DFT results

Task: estimate the RPA@r²SCAN result for Pt2CuZn [I4/mmm] (remark: doubtful: it includes the strain energy of another functional's geometry).
Answer: formation energy -0.42 eV/atom

Q: What does SCAN give for Be4 Hg1 S3 Se2 [Imm2, no. 44] (remark: doubtful: it includes the strain energy of another functional's geometry)?
A: The formation energy is -0.87 eV/atom.

Q: What does r²SCAN give for Ag1 Li1 Sc2 Se4 [Ima2, no. 46]?
A: The formation energy is -1.52 eV/atom.

Task: estimate the r²SCAN+rVV10 result for HfTaS2Te2 [P3m1].
Answer: formation energy -1.07 eV/atom

Task: estimate the r²SCAN+D3(BJ) result for Ag2 Cl6 Ir1 [R$\bar{3}$, no. 148].
Answer: formation energy -0.69 eV/atom

Q: What does MACE-MPA-0 (machine-learned potential) give for Pt2 Re1 [I4$_1$/amd, no. 141]?
A: The formation energy is -0.03 eV/atom.

Task: estimate the HSE06 result for Hf4 N4 Ru1 V1 [Cm, no. 8].
Answer: formation energy -1.36 eV/atom

Task: estimate the PBEsol result for Co3 Cu2 Ni2 [R3m, no. 160].
Answer: formation energy 0.04 eV/atom

Task: estimate the revTPSS result for As2 Ge1 O8 Pb1 [C2/m, no. 12] (remark: doubtful: it includes the strain energy of another functional's geometry).
Answer: formation energy -1.32 eV/atom

Q: What does HSE06 give for Ba1 Hf1 P2 [P4/nmm, no. 129] (remark: doubtful: it includes the strain energy of another functional's geometry)?
A: The formation energy is -1.24 eV/atom.

Task: estimate the r²SCAN result for Ba1 Co1 Fe1 O8 P2 [R3, no. 146].
Answer: formation energy -2.44 eV/atom

Q: What does r²SCAN+D4 give for S1 Sb2 Te2 [P2/m, no. 10]?
A: The formation energy is -0.15 eV/atom.

Task: estimate the LDA result for Hg1 Sb1 Te2 [Amm2, no. 38].
Answer: formation energy -0.05 eV/atom

Task: estimate the HSE06 result for As1 Pt5 Y1 [P4/mmm, no. 123] (remark: doubtful: it includes the strain energy of another functional's geometry).
Answer: formation energy -0.92 eV/atom

Task: estimate the OFR2 result for ZrPd2NiGe2 [P-4m2] (remark: doubtful: it includes the strain energy of another functional's geometry).
Answer: formation energy -0.31 eV/atom

Task: estimate the rev-vdW-DF2 result for 1T-tantalum(IV) selenide.
Answer: formation energy -0.79 eV/atom

Task: estimate the MACE-MPA-0 (machine-learned potential) result for Ba2 O4 Ta1 [I4/mmm, no. 139].
Answer: formation energy -2.91 eV/atom

Task: estimate the r²SCAN result for Ge1 Se6 Sn2 [R$\bar{3}$, no. 148] (remark: doubtful: it includes the strain energy of another functional's geometry).
Answer: formation energy -0.33 eV/atom

Q: What does PBEsol give for As2 K4 P1 Sb1 Sn4 [Cm, no. 8]?
A: The formation energy is -0.36 eV/atom.

Q: What does PBEsol give for C$_{10}$H$_{34}$N$_4$Rb$_2$O$_{22}$P$_4$ [P$\bar{1}$, no. 2] (remark: doubtful: it includes the strain energy of another functional's geometry)?
A: The formation energy is -0.98 eV/atom.

Q: What does PET-OMAD-S (machine-learned potential) give for Pd2 Sc3 Sn4 [P$\bar{6}$, no. 174]?
A: The formation energy is -0.72 eV/atom.

Q: What does WC give for Al3 Ca3 O14 Si2 Ta1 [P321, no. 150] (remark: doubtful: it includes the strain energy of another functional's geometry)?
A: The formation energy is -3.06 eV/atom.

Q: What does PET-OMat-S (machine-learned potential) give for Co1 Fe1 [P$\bar{3}$m1, no. 164] (remark: not the ground state)?
A: The formation energy is 0.05 eV/atom.

Task: estimate the PET-MAD-S 1.6 (machine-learned potential) result for Ge2 N8 Si3 Sn1 [Cc, no. 9].
Answer: formation energy -0.64 eV/atom

Task: estimate the MACE-MPA-0 (machine-learned potential) result for LaAlB2O6 [R-3].
Answer: formation energy -3.07 eV/atom

Q: What does PBEsol give for Fe4 Ni1 Pt3 [Pmmm, no. 47]?
A: The formation energy is -0.17 eV/atom.

Q: What does PBEsol give for Ag2 Ca2 Mn1 Ni7 [Pm, no. 6]?
A: The formation energy is -0.03 eV/atom.

Q: What does r²SCAN give for ordered PbS$_{0.8}$Se$_{0.2}$ [I4/m, no. 87]?
A: The formation energy is -0.67 eV/atom.

Task: estimate the SevenNet-l3i5 (machine-learned potential) result for Bi1 Cs1 O5 Sr2 [Immm, no. 71].
Answer: formation energy -1.92 eV/atom

Task: estimate the r²SCAN result for Ag1 La1 Pb1 Se3 [P2$_1$/m, no. 11].
Answer: formation energy -1.20 eV/atom

Q: What does PBEsol give for Ni1 Ru3 Si5 W1 [P4mm, no. 99]?
A: The formation energy is -0.48 eV/atom.

Q: What does r²SCAN give for Ag2 Pd5 Sb1 [I4/mmm, no. 139]?
A: The formation energy is -0.25 eV/atom.